First-principles data

According to transition-state theory on rev-vdW-DF2//r2SCAN+rVV10, the reaction [CHO2]* + Hf(NMe2)4 → NMe2* + [CHO2]Hf(NMe2)3* (Hf(NMe2)4 = tetrakis(dimethylamido)hafnium) at a full inhibitor layer of HCOOH (bound by HCOOH → CHO2* + ½ H2; 7.4 per nm²) on bare W(110) surface (10 Pa gas pressure, 1.48 nm² cell) (remark: not checked against measurements; from a constrained structure, not a true saddle; the final products' energy is unknown; with estimated vibrations) has a log10 of the net rate per site in s⁻¹, ignoring competing reactions (150 °C) of -56.6, a log10 of the net rate per site in s⁻¹, ignoring competing reactions (250 °C) of -47.1 and a log10 of the net rate per site in s⁻¹, ignoring competing reactions (350 °C) of -40.6.